crystal, space group, case, method, result
ZrNb2PdSi4, "Pm, #6", -, PET-OMAD-S (machine-learned potential), B0 161 GPa
Sb2SeTe2, -, "sheet, +3.6% biaxial strain in its plane", HSE06@PBE, calculated E_gap 0.93 eV